Formula & Case & Functional & Remark & ¹⁷O C_Q [MHz] & Electric field gradient asymmetry parameter \\
\hline
amorphous InGaZnO4 (cooled at 270 K/ps) & O atom (bonded to 1 In, 1 Ga and 1 Zn at 1.83 to 2.08 Å), defect-free, quenched sample 1 & r²SCAN & such values missed their lab check; a learned potential made the glass & 4.79 & 0.47 \\